1. bond-breaking step CH₃CH₂I* → CH₂CH₂I* + hydrogen adatom on molybdenum (110) with a preadsorbed (CH₃)₃CN density of 2.9 nm⁻², slab cell with a surface area of 1.75 nm²: optB88-vdW//rev-vdW-DF2 (remark: the same calculation in rev-vdW-DF2 missed its lab check on clean surfaces' barriers; an adsorbed state may be short-lived; the barrier may be too high, as the path starts above the reactants' lowest state; the path may rise further; only an estimate, as no saddle converged; further bonds break past the saddle) reverse Ea relative to isolated adsorbed products 0.99 eV
2. Si₃H₈(a) → SiH₃SiHSiH₃(a) + H(a) on Si-terminated Mo₃Si(110) predosed to a coverage of 14.8 F atoms/nm², slab cell with a surface area of 1.35 nm²: RPBE//rev-vdW-DF2 (remark: the surface itself rearranges; the layer rearranges into a lower form than its reference; counts from the reactant's rearranged layer; may include a further rebuilding of the surface) reverse Ea relative to isolated adsorbed products 1.01 eV
3. SiH₃CH₃* → CH₃* + SiH₃* over CoSi(100) terminated by Co and Si, cyclopentadienyl precoverage 1.9 nm⁻², slab cell with a surface area of 1.56 nm²: r2SCAN+rVV10//rev-vdW-DF2 (remark: the same calculation in rev-vdW-DF2 missed its lab check on clean surfaces' barriers; the slab's lower magnetic state isn't used) reverse Ea relative to isolated adsorbed products 1.33 eV, apparent activation barrier, referenced to the gas-phase reactant -0.29 eV
4. the reaction HCOOH* → HCOO* + H* on Ru(10-15) precovered with 1.2 dmbd per nm², 1.69 nm² cell, dmbd: 2,3-dimethylbutadiene: r2SCAN+rVV10//rev-vdW-DF2 (remark: the same calculation in rev-vdW-DF2 missed its lab check on clean surfaces' barriers) reverse Ea relative to isolated adsorbed products 1.90 eV
5. reaction SiH₃Cl* → SiH₂Cl* + H* on Si-terminated TaSi₂(10-12) precovered with 3.9 N(CH₃)₂ per nm², slab cell with a surface area of 1.53 nm²: rev-vdW-DF2 (remark: this method missed its lab check on clean surfaces' barriers; the surface itself rearranges; the layer rearranges into a higher form than its reference, and a lower one may exist; the saddle has no imaginary mode on a rigid slab) reverse Ea relative to isolated adsorbed products 0.61 eV
6. Si₃H₈(ads) → SiH₃SiH₂(ads) + SiH₃(ads) on the Si-terminated (10-12) surface of NbSi₂ at a N(CH₃)₂ precoverage of 3.9 nm⁻², slab cell with a surface area of 1.53 nm²: r2SCAN+rVV10//rev-vdW-DF2 (remark: the same calculation in rev-vdW-DF2 missed its lab check on clean surfaces' barriers; the surface itself rearranges; the layer rearranges into a higher form than its reference, and a lower one may exist; an adsorbed state may be short-lived; only an estimate, as no saddle converged) reverse Ea relative to isolated adsorbed products 1.72 eV